compound & case & method & C$_Q$(⁶⁷Zn) [MHz] & ∫(ρ↑ − ρ↓) dV over the atom's Voronoi cell [electrons] \\
\hline
zincite (ZnO) & substitutional Cr on the Zn site, charge +1, spin 3/2, about Cs symmetry, nucleus: Zn with 4 O at 1.96 to 2.04 Å, 3.28 Å from the atom with the most spin, mean of 3 alike & r2SCAN on HSE06 geometries & 10.8 & 0.004 \\